DFT results

rutile germanium(IV) oxide, complex of a substitutional arsenic impurity at the germanium site and a substitutional silicon impurity at the germanium site (As_Ge–Si_Ge), charge 0, spin 1/2, about C2v symmetry, nucleus: Ge with 6 O at 1.87 to 1.92 Å, 2.93 Å from the atom with the most spin by r2SCAN on HSE06 geometries (remark: this charge is never the stable one; the sign means little, as η is near 1) => quadrupole coupling eQVzz/h of ⁷³Ge 16.6 MHz